DFT results

Within PET-OMAD-S (machine-learned potential), a sheet of Bi2Te3 (+1.5% biaxial strain in its plane) (remark: without LO-TO splitting) is found to have a highest zone-center phonon frequency of 146 cm-1.
Within PET-OMat-S (machine-learned potential), ScTi₂V in Pmm2 (remark: without LO-TO splitting) is found to have a highest zone-center phonon frequency of 231 cm-1.